Calculated properties

Q: What does r2SCAN+rVV10 give for ordered In0.5Al0.5As in R3m, no. 160?
A: The energy of formation is -0.46 eV per atom.

Task: estimate the DD-r2SCANH with spin-orbit coupling result for La3YO6 in R-3, no. 148.
Answer: calculated band gap 6.36 eV

Task: estimate the r2SCAN, calibrated result for Sn(BF4)2 in Fm-3m, no. 225.
Answer: isomer shift of ¹¹⁹Sn 4.91 mm/s

Q: What does r2SCAN+U give for Ba6Sr4Mg2Ga2OsTa2W3O30 in Immm?
A: The volume is 12.9 Å³ per atom.